RPBE//r²SCAN+rVV10 gives the reaction SiH2Cl* → SiH2* + Cl* (decomposition of an adsorbed fragment; the group's Cl moves to a surface Si atom that is three or more bonds from its site, and its Si atom bonds to a surface Si atom that is two bonds from its site) at the two atoms of one dimer (Si-SiH2Cl and Si-Cl) on otherwise clean Si(001)-2×1 with in-plane strain ε∥ = −1.5% (2.29 nm² slab cell) (remark: r2SCAN+rVV10 missed its lab check on barriers; a state with two lone dangling bonds may have a lower, spin-polarized form) an activation energy of 0.77 eV and a reverse barrier height E$_{b}$,rev of 1.01 eV.

r²SCAN with spin–orbit coupling + Boltzmann transport with a constant mean free path gives rock-salt AgF (#225) (DFT-r2SCAN optimised crystal structure) (remark: the same calculation in r2SCAN missed its lab check; its Fermi surface is small, so slight doping could change this greatly; it has a gap, or nearly one, in some functional, so may be no metal; the lattice has imaginary phonons at 295 K in one or more functionals) a 1/(e·abs(mean R$_{H}$)) at 295 K of 0.0889 ×10²² cm⁻³ and a carrier Hall mobility normalised to a mean free path of 1 nm at 295 K of 1.78 cm²/(V s).

LAK ΔSCF on r²SCAN geometries gives an O atom (neighbours Ga at 1.85 Å (which has 4 O), In at 2.09 Å (6 O), In at 2.14 Å (5 O)) in amorphous indium gallium oxide with an atomic In:Ga ratio of 1:2 (defect-free quenched configuration #1) (remark: not checked against measurements; a learned potential made the glass) an O 1s chemical shift in binding energy, referenced to the average of all O sites in the defect-free film of 0.03 eV.

r²SCAN on r²SCAN+rVV10 geometries gives the adsorbed product of the step OH* + aniline → NHPh* + H2O on surface-hydroxylated bixbyite-structured Y$_{2}$O$_{3}$(111) bearing 3.1 bridge-bonded OH per nm² (at a coverage of 0.52/nm²) (remark: the product may have lower forms) a change in vacuum level on adsorption (after minus before) of 0.31 eV.